First-principles data

Si dangling-bond defect with one Si-O and two Si-Si back bonds near the interface between the HfO2/SiO2 gate dielectric and Si(001) (model 2), 0.5 Å into the Si from interface 1, the upper (001) face of Si against SiO2, total charge 0, reaction: Si• + HF → Si-F + H
functional: RPBE
remark: one path at one site in one model; the released atom ends up bonded, not free; the reactants have a lower arrangement; not checked against measurements
E_IS relative to neutral DB + HF(g): -0.07 eV

bare β-Si3N4(0001), intact adsorbed SiH2I2, coverage 0.67 per nm²
functional: r2SCAN on r2SCAN+rVV10 geometries
remark: the surface is metastable, as it has a lower form; at best metastable, as a reacted form is lower
vacuum level (VL) shift due to the adsorbate, referenced to the adsorbate-free surface: -1.10 eV

orthorhombic molybdenum mononitride (MoN) [Pnma], Bi dissolved, rich limits set by the pure elements or spontaneous vacancies, ignoring other compounds
functional: RPBE on r2SCAN geometries
remark: the same calculation in r2SCAN missed its lab check; the perfect host can distort, which makes this less sure; this route is in doubt
equilibrium activation energy for diffusion by the Mo vacancy mechanism, relative to its most stable site (Mo-rich limit): 2.35 eV
equilibrium E_a for Mo-vacancy-assisted diffusion from the ground-state site, N-rich: 1.91 eV

HfZrO4 [P21], Rh on Zr's site, an ordered alloy
functional: r2SCAN meta-GGA
QTAIM charge of the Rh atom with the defect in the -3 charge state: 0.61 e
QTAIM charge of the Rh atom with the defect in the -5 charge state: -0.17 e

Y at the Σ19 (116)[1-10] symmetric tilt grain boundary in bcc Mo, substituting for Mo 2.1 Å from the boundary plane, one solute atom per 0.61 nm²
functional: r2SCAN meta-GGA
remark: this method missed its lab check
solute segregation energy, referenced to a substitutional site in bulk Mo (negative values favour segregation): -2.23 eV

Fe_4 cluster on monolayer WS2, unreacted with the surface
functional: r2SCAN+rVV10
remark: this method missed its lab check; the flat form isn't level
ΔE(upright or heaped − flat-lying): -0.59 eV

MgZnO2, Pmc2₁ phase, with 12.5% of Mg replaced by Si (2.6 × 10^21 cm^-3), ordered alloy, periodic array of neutral dopants, at the undoped r2SCAN lattice, no spin-orbit coupling
functional: r2SCAN meta-GGA
remark: the same calculation in HSE06 missed its lab check
optical m* for n-type carriers: 0.870 m_0
bare free-carrier plasmon energy: 2.90 eV

initially bare Au(100), after adsorbing 17.8 F per nm², 1.34 nm² cell
functional: r2SCAN+rVV10
remark: a rebuilt layer, which a real surface needn't reach
mean Bader charge before the modification, lifted surface Au bonded to 4 F of the added atoms: -0.05 e
mean Bader charge after the modification, lifted surface Au bonded to 4 F of the added atoms: 1.50 e
pre-modification mean bond distance of intact back bonds to Au for lifted surface Au coordinated by 4 added F: 2.900 angstrom
⟨d_Au–Au⟩ of intact back bonds on the modified surface (lifted surface Au bearing 4 added F): 3.204 angstrom

amorphous InGaZnO_x (In/Ga/Zn molar ratio 5/1/3), O atom (bonded to 3 In and 1 Zn; 3.83 Å from the defect) at interstitial H (charge +1; as a hydroxyl; nearest metals Zn at 2.4 Å, Zn at 2.5 Å, Zn at 2.5 Å, In at 2.6 Å and In at 2.7 Å)
functional: HSE06 on r2SCAN geometries
remark: such values missed their lab check; a learned potential made the glass; the structure isn't a minimum in HSE06; includes a lasting rearrangement of the glass
¹⁷O quadrupole coupling constant (C_Q): 1.18 MHz

transition structure for formation of RhH(CO)2 and GeH3CH2CHCH2 via gas-phase ligand exchange of Rh(CH2CHCH2)(CO)2 with GeH4, singlet path, step 1 of 2
functional: ωB97X-D3(BJ)
Rh–C distance (bond broken in the reaction): 2.15 angstrom
MBO(Rh–C) for the bond broken during the reaction: 1.78
Ge–H distance (bond broken in the reaction): 1.71 angstrom
MBO(Ge–H) for the bond broken during the reaction: 0.53
Rh–H distance (bond formed in the reaction): 1.72 angstrom
MBO of the Rh–H bond that forms in the reaction: 0.43

orthorhombic titanium disilicide (TiSi2) [Fddd], freestanding (111) thin film (t = 1.24 nm), with a the shortest axis and c the longest, 20 atomic layers, both faces Si-terminated and cut 0.28 Å above the next Si layer, with 4.4 H atoms/nm² adsorbed in an ordered layer on the top face, 300 K, current along [1-10], by projection on atomic spheres
functional: r2SCAN meta-GGA
ballistic conductance projected onto layer 6 from the top (Si), normalised to the total: 1.0 %
ballistic conductance projected onto layer 7 from the top (Si), normalised to the total: 1.2 %
ballistic conductance projected onto layer 8 from the top (Si), normalised to the total: 1.3 %
ballistic conductance projected onto layer 9 from the top (Si), normalised to the total: 1.2 %
ballistic conductance projected onto layer 10 from the top (Ti), normalised to the total: 11.5 %
ballistic conductance projected onto layer 11 from the top (Ti), normalised to the total: 12.5 %

glassy SnO2, one triplet O2 molecule, at one cell's lowest site, centred 2.67 Å from the nearest atom of the undisturbed glass, closest contact O to O 2.63 Å, at rest
functional: r2SCAN+rVV10
remark: a learned potential made the glass; the search can miss sites where the gas takes an electron or reacts
sum of the net Bader charges of the molecule's atoms: -0.06 e
molecular spin moment ratio μ_mol/μ_free: 0.98
guest molecule bond length: 1.225 angstrom
Δr_max of the host atoms: 0.10 angstrom
glass strain energy: 0.04 eV

otherwise H-covered diamond(001)-2×1, reaction C2H2(g) → C2H2* (addition to dangling bonds; one C atom bonds to the bare site) at a bare C atom, a neighbouring C bears H, 1.01 nm² cell
functional: ωB97M-V//r2SCAN+rVV10 with a CCSD(T) cluster correction
remark: not checked against measurements
adsorption energy before reaction, E(adsorbed) − E(separated): -0.24 eV
product energy referenced to the separated reactants: -1.42 eV

bare GaAs(110) surface, N atom (bonded to 2 H and N, and to Ga of the surface) of intact adsorbed N2H4, coverage 0.74 per nm²
functional: r2SCAN on r2SCAN+rVV10 geometries
N Bader charge (ground state): -0.89 e
final-state partial charge on N from Bader analysis, including the charge of the core hole: -0.99 e
Bader electron gain ΔN of the adsorbate in response to core ionization (overestimates the transferred charge): 0.32

rutile titanium dioxide, Hg atom occupying a Ti lattice site, charge -1, spin 1/2, about Ci symmetry, nucleus: O with 2 Ti at 1.93 to 1.94 Å and 1 Hg at 2.13 Å, 2.13 Å from the atom with the most spin, mean of 2 alike
functional: r2SCAN on HSE06 geometries
remark: this charge is never the stable one; in a test radical the isotropic part was over 25% off the all-electron value
a_iso(¹⁷O): -50.1 MHz
A_dip(¹⁷O) (A∥ = A_iso + 2A_dip): -33.8 MHz

the first transition state in the aqueous cleavage of the Si-O bond of Si(OSiH3)F2-OSiH3 (a cluster model of SiO2) by OH⁻, 4 further explicit waters, etchant at 1 mol/L, associative path; at this point: Si-O forms and H transfer
functional: B3LYP-D4/C-PCM
internuclear distance of the scissile Si–O bond to the leaving group: 1.610 angstrom
imaginary frequency (absolute value): 234 cm^-1
Si-O distance (forming bond): 2.355 angstrom
angle between the forming bond and the leaving-group bond: 83 deg